- NiCl2 surface with (10-14) orientation, reaction Ni(SCH3)2* → Ni vacancy + Ni(SCH3)2(g) at a top Ni atom (originally bonded to 5 Cl), lateral cell area of 1.44 nm²: rev-vdW-DF2//r2SCAN+rVV10 (remark: not checked against measurements; another spin state is close in energy; its electronic state is in doubt) E_des of the etch product 3.60 eV
- H–Na pair (neutral atoms, isolated), energies in the center-of-mass system, classical scattering by the repulsive branch of the lowest state identified: scalar-relativistic r2SCAN (remark: not checked against measurements) MTCS at 100 eV 0.467 Å², MTCS at 300 eV 0.184 Å², MTCS at 1000 eV 0.0525 Å²
- WC (space group P-6m2), dissolved Ni, rich limits set by the pure elements or spontaneous vacancies, ignoring other compounds: r2SCAN (remark: not checked against measurements) activation energy for interstitial diffusion at equilibrium under W-rich conditions, referenced to the most stable site 5.94 eV, activation energy for interstitial diffusion at equilibrium under C-rich conditions, referenced to the most stable site 6.40 eV
- clean W(110), reaction Ru(EtCp)2 → C14H17Ru* + H* (by C-H scission; Ru(EtCp)2 = bis(ethylcyclopentadienyl)ruthenium) at a full inhibitor layer of aniline (bound by aniline → C6H6N* + ½ H2; 2.0 per nm²), less one molecule per cell,, surface cell area 1.48 nm², p = 10 Pa: transition-state theory on rev-vdW-DF2//r2SCAN+rVV10 (remark: not checked against measurements; with estimated vibrations) log10 of the net rate per site in s⁻¹ at 150 °C, for this reaction in the absence of competing ones 4.2, log10 of the net rate per site in s⁻¹ at 250 °C, for this reaction in the absence of competing ones 4.1, log10 of the net rate per site in s⁻¹ at 350 °C, for this reaction in the absence of competing ones 4.1
- amorphous Si3N4 with 4.3 NH2 and 4.3 NH per nm², reaction [C4H7O2]* + Hf(NMe2)4 → NMe2* + [C4H7O2]Hf(NMe2)3 (Hf(NMe2)4 = tetrakis(dimethylamido)hafnium) at a full inhibitor layer of butanoic acid (bound by nPrCOOH + NH2* → C4H7O2* + NH3; 4.3 per nm²), less one molecule per cell,, 1.16 nm² cell: r2SCAN+rVV10 (remark: not checked against measurements; its edge-sharing tetrahedra may be unusually reactive; one patch of a glass that a learned potential made; the slab has a lower form) ΔE, separated reactants → adsorbed products -1.34 eV, net reaction energy with reactants and products at infinite separation -0.40 eV
- methylated a-SiO2 representing SiOCH, with surface densities of 2.8 nm⁻² for Si-CH3 and 1.4 nm⁻² for OH, reaction O-H* + CoCp(CO)2 → O-Co(CO)2* + CpH (CoCp(CO)2 = dicarbonyl(cyclopentadienyl)cobalt), surface cell area 1.45 nm², p = 10 Pa: transition-state theory on ωB97M-V//r2SCAN+rVV10 (remark: not checked against measurements; a structure isn't fully relaxed; one patch of a glass that a learned potential made; the slab may have a lower form) Ea,des of the gaseous product at 250 °C (Arrhenius) 0.70 eV, log10 k_des (k_des in s⁻¹) for the gaseous product at 250 °C 10.5
- silicon-I, Mn substitutional (Mn_Si), charge +1, spin 1, about Td symmetry, nucleus: Si with 4 Si at 2.36 Å, 5.95 Å from the atom with the most spin, mean of 12 alike: r2SCAN on HSE06 geometries (remark: may be spin-contaminated) site spin magnetisation (Voronoi-cell integration) -0.020 electrons
- subsurface N migration toward the (110) surface of Mo, 1.8 N atoms/nm², from the most stable subsurface site within 2.15 Å of the surface to the most stable surface site: BEEF-vdW on rescaled rev-vdW-DF2 geometries energy barrier for the entire pathway, neglecting zero-point vibrational energy 0.25 eV
- hydrogenated amorphous SiCN with 39 atomic percent hydrogen (simulated as Si36N22C28H54), reaction Si-H + H2 → Si-H + H2 of one molecule with one Si-H bond, single site chosen for low product energy, bond length: 1.46 Å, attacked Si coordination: 1 H + 3 N, leaving H coordination: 1 Si: rev-vdW-DF2 on r2SCAN+rVV10 geometries (remark: the same calculation in r2SCAN+rVV10 missed its lab check on reaction energies; the glass is a bond-switching model; an exchange, so it measures only a rearrangement of the glass) reaction energy ΔE (from the isolated molecule and bare glass, byproduct released as gas, negative if favorable) -0.45 eV
- a-InGaZnO4 obtained at a quenching rate of 270 K ps⁻¹, Ga atom (bonded to 4 O at 1.82 to 1.91 Å), quenched sample no. 8, free of defects: LAK on r2SCAN geometries (remark: such values missed their lab check; a learned potential made the glass) ⁷¹Ga C_Q -20.1 MHz
- hexagonal hafnium (space group P63/mmc), cobalt impurity atoms dissolved: PBEsol on r2SCAN geometries (remark: the same calculation in r2SCAN missed its lab check on differences between solutes; this route is in doubt) equilibrium activation enthalpy of vacancy-assisted diffusion, with its most stable site as the zero of energy 3.04 eV
- the second intermediate in the aqueous cleavage of the Ge-Si bond of Ge(OSiH3)2(SiH3)-SiH3 (a cluster model of SiGe under its native oxide) by HF2⁻, 3 further explicit waters, etchant at 1 mol/L, associative path; at this point: with the bond broken and a new group on the center: ωB97M-V/SMD//B3LYP-D4 IAO charge on the central Ge atom 1.34 e, leaving Si atom charge (IAO) -0.26 e, bond order (Wiberg) of the new Ge–F linkage 0.57
- amorphous In-Zn-O with In:Zn = 1:1, O atom (neighbours Zn at 1.94 Å (which has 4 O), In at 2.09 Å (5 O), In at 2.24 Å (6 O), Zn at 2.27 Å (4 O); 1.68 Å from the defect) at an O vacancy (charge +2; the missing O was bonded to 1 In and 3 Zn; nearest metals Zn at 1.9 Å, In at 2.1 Å, Zn at 2.2 Å, Zn at 3.1 Å and Zn at 3.2 Å), 1 eV line broadening, absolute energy scale set by the measured peak of ZnO: r2SCAN with a full core hole (remark: such values missed their lab check; a learned potential made the glass) photon energy at which the O K-edge absorption cross section first reaches 0.25 Mb 531.25 eV, E_centroid (O K-edge XAS, 528–548 eV) 538.22 eV, O K-edge XAS peak position (1st of 3 peaks) 533.9 eV, photon energy of O K-edge absorption peak 2 of 3 537.8 eV, oxygen K-edge NEXAFS peak position (3rd peak out of 3) 541.8 eV
- gas-phase dissociation Se(SiMe3)Cl⁻ → SeCl⁻ + SiMe3: ωB97M-V//ωB97X-D3(BJ) (remark: not checked against measurements) fragmentation energy at 0 K 2.78 eV
- amorphous RuAl (a-RuAl), liquid-quenched: r2SCAN on PBEsol geometries (remark: one sample is partly crystalline; a learned potential made the glass) approximate Ru share of the PDOS at EF 97 %, approximate Al share of the PDOS at EF 3 %
- cubic gallium antimonide (space group F-43m), Sc_Ga at the (110) APB, net charge 0, measured from its energy on the bulk site: PBEsol on rescaled r2SCAN geometries (VASP) (remark: not checked against measurements) relative energy of the site adjacent to 1 Ga and 3 Sb atoms at a distance of 1.0 Å from the middle of the fault 0.496 eV, E_seg (3.3 Å from the fault midplane, coordinated by 4 Sb) -0.039 eV
- bare cubic TaN(100), distorted, C atom (bonded to 3 H and Si; one of 3 alike) of intact adsorbed SiMe3Cl, coverage 0.65 per nm²: PBEsol ΔSCF on r2SCAN+rVV10 geometries (remark: its lab check passed, but had no case like this; the thin slab distorts; the surface is metastable, as it has a lower form; the slab is probably too thin, so it may be 0.4 eV off; at best metastable, as a reacted form is lower; a charge-transfer final state, so the main line may lie higher) C 1s core-level binding energy (CLBE, Fermi-level reference, aligned to one measured peak) 286.11 eV
- O–Cs pair (neutral atoms, isolated), lowest state found, referenced to the free atoms: scalar-relativistic MP2 (remark: not checked against measurements) pair potential V(r) at r = 0.5 Å 871.3 eV, pair potential V(r) at r = 0.6 Å 499.1 eV, pair potential V(r) at r = 0.7 Å 305.1 eV, pair potential V(r) at r = 0.8 Å 191.8 eV, pair potential V(r) at r = 0.9 Å 118.6 eV, pair potential V(r) at r = 1 Å 71.40 eV
- the gas-phase reaction SiH2(NHtBu)2 + NH3 → SiH(NH2)(NHtBu)2 + H2: transition-state theory on CCSD(T)//PBE0-D3(BJ) (remark: not checked against measurements; the barrier from the reactants' complex may be much higher) log10(k_obs/s⁻¹) under pseudo-first-order conditions, 100 Pa co-reactant, 200 °C -14.2, log10(k_obs/s⁻¹) under pseudo-first-order conditions, 100 Pa co-reactant, 300 °C -11.5, log10(k_obs/s⁻¹) under pseudo-first-order conditions, 100 Pa co-reactant, 400 °C -9.5
- gaseous MoCl4(OEt), name: tetrachloro(ethoxo)molybdenum: ωB97X-D3(BJ) shortest distance from the central molybdenum atom to a ligand chlorine atom 2.244 Å, longest Mo(center)–Cl(ligand) distance 2.316 Å, Mo–O distance 1.762 Å, smallest Cl–Mo–Cl bond angle 87 degrees, widest angle at molybdenum between two Mo–Cl bonds 172 degrees, minimum bond angle θ(Cl–Mo–O) 91 degrees
- rhombohedral Pt2Te3 (space group R-3m), cell and coordinates from the r²SCAN meta-GGA: LAK + Boltzmann transport with a constant mean free path (remark: not checked against measurements; without dispersion, so weakly bound layers or chains may lie too far apart) three-axis-averaged transverse orbital Δρ/ρ(0) at Bℓ = 100 T nm (ℓ the mean free path) 2.0 %, three-axis-averaged transverse orbital Δρ/ρ(0) at Bℓ = 1000 T nm (ℓ the mean free path) 71 %, longitudinal Lorentz-force magnetoresistance Δρ/ρ0 (three-axis mean, B × mean free path = 100 T nm) 2.5 %, longitudinal Lorentz-force magnetoresistance Δρ/ρ0 (three-axis mean, B × mean free path = 1000 T nm) 63 %
- AlMe2Cl adsorbed on bare α-MoO3(010), coverage 0.77 × 10¹⁴ cm⁻², molecular state: rev-vdW-DF2//r2SCAN+rVV10 (remark: not checked against measurements; the gap nearly closes, so it's sensitive to the cell and method; counts from the monomer, though the vapour can be largely dimers; at best metastable, as a reacted form is lower in r2SCAN+rVV10) ΔE_ads (negative means binding) -0.78 eV
- WOCl4 adsorbed on bare anatase TiO2(101), coverage 0.86 per nm², reacted: split into WOCl3 (on O and Ti) and Cl (on Ti), 1 W-Cl bond opened: rev-vdW-DF2//r2SCAN+rVV10 (remark: not checked against measurements; other products may be lower) reactive adsorption energy relative to the gas-phase molecule (negative = exothermic) -1.43 eV
- amorphous HfO2 with an OH coverage of 6.7 nm⁻², etch step *Hf + *OH + HF(g) + H2O(g) → *Hf-F + H2O(g) + H2O(g) (HF turning OH into H2O, with H2O as the proton's relay), lateral cell area of 1.19 nm²: r2SCAN+rVV10 (remark: one patch of a glass that a learned potential made) bond distance of the new Hf–F bond in the final state 1.97 Å